| Compound | Case | Theory | Remark | Al 2p3/2 core-level binding energy (CLBE, from the surface's pre-adsorption vacuum level, aligned to one measured peak) [eV] |
|---|---|---|---|---|
| bare alpha-Al2O3 (0001) | surface Al atom (bonded to 3 O, and to O of the adsorbate; 0.4 Å above the adsorbate-free surface's top heavy atom) beside reacted CF3COOH (split into C2F3O2 (on Al) and H (on O)), coverage 0.73 per nm² | PBEsol ΔSCF on r2SCAN+rVV10 geometries | its lab check passed, but had no case like this; its calibration, in a metal, may not carry over; other products may be lower | 78.42 |